First-principles data

orthorhombic Sc₂Te₃ (space group Immm, no. 71); r2SCAN+rVV10; volumetric mass density: 5.24 g/cm³; E_coh: 4.59 eV per atom [experiment: Sc2Te3 (hexagonal): density = 5.29 g/cm³ (298 K); Sc2Te3 (phase not stated): cohesive energy = 4.38 eV per atom (heats of formation)]
trigonal F₆Mg₂Mn (space group P-31m, no. 162); r2SCAN+U (remark: the magnetic order is undecided); net magnetization: 0.00 Bohr magnetons per atom
monoclinic As₂BRb₃ (space group C2/c, no. 15); an optimally tuned hybrid (PBE-based); SR exact-exchange weight from optimal tuning: 33.1 %; second central moment of the Wannier function used in the tuning procedure: 6.88 Å²
Ruddlesden-Popper Fe₂O₇Sr₃; r2SCAN; formation energy per atom: -2.43 eV per atom
Fe3Ni2 (space group P4/mmm), (100) surface; r2SCAN; E_surf: 2.56 J m⁻²
tetragonal SiTbTi (space group P4/nmm, no. 129); r2SCAN (remark: 4f moments left out); net magnetization: 0.07 Bohr magnetons per atom
InAlN2 (space group Pmc21); r2SCAN; bulk modulus B_0: 172 GPa
C14 Co₂Nb (space group P6₃/mmc, no. 194); r2SCAN; maximum atomic magnetic moment μ_max: 1.82 μB; magnetic polarization J: 1.13 T; abs(P(E_F)): 45 %; energy change from FM to the most stable non-FM ordering: 27 meV per magnetic atom
Zn2GeSiN4 (space group P21); a fit to the RPA's screening (on r2SCAN's bands); range-separation parameter: 1.43 Å⁻¹
cubic AsRb₃S₃ (space group P2₁3, no. 198); r2SCANh; computed minimum vertical gap between the valence and conduction bands: 3.53 eV; bandgap calculated with spin–orbit coupling (SOC): 3.50 eV; volumetric mass density: 3.03 g/cm³; ΔE vs. competing phases: -68 meV/atom
monoclinic BFeMn (space group C2/m, no. 12), (101) facet; r2SCAN; workfunction: 3.95 eV
Ti2MoC2 (space group C2/m), (010) surface; r2SCAN; workfunction: 3.94 eV